Calculated properties

Crystal; Case; Functional; Remark; Energy measured from the monoclinic (P21/c) bulk and a reservoir of free H2O at 0 K [meV per cation]
unsupported (100) nanosheet comprising 6 cationic layers of orthorhombic Pca21-Hf0.5Zr0.5O2; polarization along the c axis, alternating Hf/Zr layers, coverage of 2 H2O per 26 Å² on each surface; r2SCAN on r2SCAN+rVV10 geometries; not checked against measurements; 23.9